Calculated properties

We ran HSE06 on r2SCAN+rVV10 geometries on a CuInP₂S₆ monolayer (CuInP₂S₆-type) (in a form with no polar shift, on the polar form's lattice) (remark: not checked against measurements) and found that its energy relative to the polar form is 235.96 meV per 10-atom cell. We ran LDA on a CuInP2S6-type monolayer of CuInP2Se6 (in a form with no polar shift, on the polar form's lattice) (remark: not checked against measurements) and found that its energy relative to the polar form is 50.81 meV per 10-atom cell.